With DFT-PBE, we obtain for the rutile HfO2 (0 0 1) surface (8.0-Å-thick slab) (remark: doubtful: it includes the strain energy of another functional's geometry) a surface energy per unit area of 2.00 J m⁻².
With DFT-PBE, we obtain for the Al3Ga2As2Sb3 (0 1 0) surface [Cm] (8.5-Å-thick slab) a surface energy per unit area of 0.53 J m⁻².
With DFT (LDA), we obtain for the fluorite-type CoSi2 (1 1 1) surface (15.3-Å-thick slab) (remark: doubtful: it includes the strain energy of another functional's geometry) a surface energy per unit area of 1.78 J m⁻².
With PET-OMAD-S (machine-learned potential), we obtain for the (110) surface of NbP [I41md] (10.6 Å film) a surface energy per unit area of 2.38 J m⁻².
Calculations on the alpha-quartz GeO2 (0001) surface (5.8-Å-thick slab) with DFT-PBE yield a surface energy per unit area of 1.58 J m⁻².
With PET-OMAD-S (machine-learned potential), we obtain for the zinc-blende BP (1 1 0) surface (4.8-Å-thick slab) a surface energy per unit area of 2.22 J m⁻².
With RPBE, we obtain for the HfCu2P2 (0001) surface [P-3m1] (12.1-Å-thick slab) (remark: doubtful: it includes the strain energy of another functional's geometry) a surface energy per unit area of 0.62 J m⁻².
Calculations on the W2Ta (0 0 1) surface [Fmmm] (13.5-Å-thick slab) with DFT (LDA) (remark: doubtful: it includes the strain energy of another functional's geometry) yield a surface energy per unit area of 3.62 J m⁻².
With DFT-PBEsol, we obtain for the ordered Hf0.5Ti0.5C (10-10) surface [R-3m] (4.6-Å-thick slab) a surface energy per unit area of 4.31 J m⁻².
Calculations on the monoclinic Cu2GeS3 (0 1 0) surface [Cc] (11.2-Å-thick slab) with PET-OMat-S (machine-learned potential) yield a surface energy per unit area of 0.36 J m⁻².
Calculations on the (11-20) surface of IrAl3 [P63/mmc] (6.4 Å film) with DFT-PBE yield a surface energy per unit area of 1.28 J m⁻².
Calculations on the rock-salt BaO (1 1 0) surface [Fm-3m] (7.8-Å-thick slab) with DFT-PBE (remark: doubtful: it includes the strain energy of another functional's geometry) yield a surface energy per unit area of 0.59 J m⁻².